Simulation summary

Task: estimate the r²SCAN+rVV10 result for the reaction Si-H + NH3 → Si-NH2 + H2 of one molecule with one Si-H bond in SiN:H (Si-rich, amorphous, H content 13 at.%, model Si52N56H16) (at one 1.48 Å bond picked as typical, with the attacked Si bonded to H at 1.48, N at 1.75, N at 1.76 and Si at 2.25 Å, and the leaving H to 1 Si, with the molecule beside it, before it reacts) (remark: the glass is a bond-switching model).
Answer: distance from the attacked Si to the leaving H 1.48 Å, distance from the attacked Si to the molecule's N 3.75 Å, distance from the molecule's N to the transferred H 1.02 Å and distance from the leaving H to the transferred H 3.71 Å